W2B (space group I4/mcm), +1.5% uniaxial strain along [100]
functional: r2SCAN+SOC
density of states within about 0.2 eV of the Fermi level: 0.525 states/eV per atom
energy relative to the unstrained cell: 3.649 meV/atom
uniaxial stress, positive in tension: 6.354 GPa

Ga2InSb2 (space group P-3m1)
functional: r²SCAN
density of states within about 0.2 eV of the Fermi level: 0.372 states/eV per atom
Drude plasma energy (mean over directions): 4.894 eV
Drude plasma energy (in the basal plane): 5.018 eV
Drude plasma energy (along c): 4.636 eV
resistivity times mean free path, ρλ (mean over directions): 18.31 10⁻¹⁶ Ω m²
resistivity times mean free path, ρλ (in the basal plane): 17.36 10⁻¹⁶ Ω m²

half-Heusler CuMgBi, at p = 3 GPa
functional: TASK
density of states within about 0.2 eV of the Fermi level: 0.071 states/eV per atom

GdSnAl3 (space group I4mm), lattice parameters set to GdGaAl3 values
functional: PBEsol
density of states within about 0.2 eV of the Fermi level: 0.536 states/eV per atom
spin polarisation near the Fermi level: -27.12 %
largest spin moment on one atom: 6.935 μB

TiVMoCu (space group F-43m)
functional: LDA
density of states within about 0.2 eV of the Fermi level: 1.191 states/eV per atom
mean Fermi velocity: 2.666 10⁵ m/s

PdAuO2 (space group R-3m), lattice parameters set to PdGaO2 values
functional: HSE06
density of states within about 0.2 eV of the Fermi level: 0.698 states/eV per atom
mean Fermi velocity: 3.667 10⁵ m/s

Ni2InSb (space group P-6m2)
functional: TM
density of states within about 0.2 eV of the Fermi level: 0.533 states/eV per atom
mean Fermi velocity: 6.386 10⁵ m/s

GeSi3C6 (space group Cm)
functional: GFN1-xTB (tight binding)
remark: doubtful: it relaxed to a cell whose proportions differ from the given one's by over 8%
density of states within about 0.2 eV of the Fermi level: 0.374 states/eV per atom
shear modulus (Hill average): 89.94 GPa
Young's modulus (Hill average): 229.3 GPa
Poisson's ratio (Hill average): 0.275
longitudinal speed of sound in a polycrystal: 8.948 km/s
transverse speed of sound in a polycrystal: 4.986 km/s

SrAl2Zn2Ga2 (space group R-3m), lattice parameters set to SrMg2Zn2Ga2 values
functional: HSE06
density of states within about 0.2 eV of the Fermi level: 0.341 states/eV per atom

NbMo4Si (space group Amm2), +2% axial strain along [001] at fixed cross-section
functional: PBEsol
density of states within about 0.2 eV of the Fermi level: 0.824 states/eV per atom
energy relative to the unstrained cell: 6.500 meV/atom
uniaxial stress, positive in tension: 6.719 GPa

ZrRhPdAl (space group I-4m2)
functional: HSE06
density of states within about 0.2 eV of the Fermi level: 0.190 states/eV per atom
mean Fermi velocity: 3.819 10⁵ m/s

Ni2CuIn3 (space group P-3m1)
functional: HSE12s
density of states within about 0.2 eV of the Fermi level: 0.221 states/eV per atom
shear modulus (Hill average): 44.11 GPa
Young's modulus (Hill average): 117.5 GPa
elastic constant C11: 183.3 GPa
elastic constant C12: 87.00 GPa
elastic constant C13: 79.88 GPa